TaNbC2 (P4/mmm), Hf atom occupying a Nb lattice site, on 1 of 8 sublattice sites; vdW-DF-cx; near-Fermi-level density of states (DOS, window half-width ≈ 0.4 eV) 0.325 states/eV per atom
TiV3CoPd3Si4 (Pm); DFT (PBEsol); mass density 7.168 g/cm³; avg. NN distance rNN 2.387 angstrom; unit-cell edge length a 6.104 angstrom; b lattice parameter 3.666 angstrom; unit-cell parameter c 7.156 angstrom; conventional unit cell angle β 90.13 °